Simulation summary

Compound, Space group, System, Theory, Work function φ [eV], observed
In7Te (110) surface, #225, -, r2SCAN+rVV10, 4.35, -
ZrCuSiAs (102) surface, #129, -, DFT (r2SCAN), 4.18, -
PrPd2Si, Pnma, (110) surface, DFT (r2SCAN), 3.55, -
CaGaAs (101) surface, #62, -, DFT (r2SCAN), 3.17, -
Zr2NiAs, P21/m, "(012) surface, no spin", DFT (r2SCAN), 3.71, -
YAl (110) surface, #221, -, DFT (r2SCAN), 3.38, -
beta-FeB (210) surface, #62, -, DFT (r2SCAN), 5.03, FeB (Pnma): work function = 3.6 eV
Fe3Co (114) surface, #123, -, DFT (r2SCAN), 4.13, -
HfOsGe, P-62m, (10-11) surface, DFT (r2SCAN), 3.97, -
ScPd2Si2 (112) surface, #139, -, DFT (r2SCAN), 4.61, -
MnSn4, I4/mmm, (110) surface, r2SCAN+rVV10, 3.98, -
CsN2 (211) surface, #71, -, DFT (r2SCAN), 1.82, -
Nd2Fe15Co2 (10-11) surface, #166, -, DFT (r2SCAN), 3.57, -
TaMn2Pt9 (111) surface, #123, -, DFT (r2SCAN), 4.85, -
TiGeSi, C2/c, (13-1) surface, DFT (r2SCAN), 4.22, -
HfNbInC, P-3m1, (10-10) surface, DFT (r2SCAN), 4.01, -
C14 TiZn2 (11-22) surface, -, -, DFT (r2SCAN), 4.21, -
L10 MnPd (101) surface, #123, -, DFT (r2SCAN), 4.67, -
Pa3Ge, Pm-3m, (221) surface, DFT (r2SCAN), 3.40, -
Zr3TaSi2 (110) surface, #42, -, DFT (r2SCAN), 3.43, -
CaNi2As2 (105) surface, #139, treated as non-magnetic, DFT (r2SCAN), 3.50, -
Zr3NiO (001) surface, #63, treated as non-magnetic, DFT (PBEsol), 3.22, -
Fe6GeB2 (110) surface, #12, a different cut, DFT (r2SCAN), 4.86, -
ZrTaN (210) surface, #129, -, DFT (r2SCAN), 3.37, -
Ti4PdZn (110) surface, #123, -, DFT (r2SCAN), 4.26, -
LaPdCuGa2 (100) surface, #129, -, DFT (r2SCAN), 3.89, -
Th2Al2C3 (210) surface, #58, -, DFT (r2SCAN), 3.18, -
Sc4SnS2 (130) surface, #63, -, DFT (r2SCAN), 3.56, -
CuAsTe (100) surface, #62, -, r2SCAN+rVV10, 4.46, -
Ni5GaAs (113) surface, #123, treated as non-magnetic, DFT (r2SCAN), 4.86, -
Heusler Co2TaAl (211) surface, -, -, DFT (r2SCAN), 4.07, -
BaCu5As3, Cmcm, (112) surface, DFT (r2SCAN), 4.22, -